DFT results

Within r²SCAN, In-doped 4H-SiC (P6₃mc, 1.0×10²¹ cm⁻³, 2.08% of C sites substituted) (periodic neutral impurity centers of 3m symmetry, hexagonal site with a first shell of 4 Si, pristine r2SCAN lattice vectors, non-SOC calculation) (remark: not checked against measurements; another form is close in energy, and other methods may prefer it) is found to have a computed mean energy of the majority-spin In p level in the gap (above the valence band edge) of 1.28 eV, a computed bottom of the majority-spin In p level in the gap (above the valence band edge) of 1.15 eV, a computed top of the majority-spin In p level in the gap (above the valence band edge) of 1.41 eV, an in-gap In p-level filling (majority spin) of 100 % and a share on In of the majority-spin In p level in the gap of 31 %.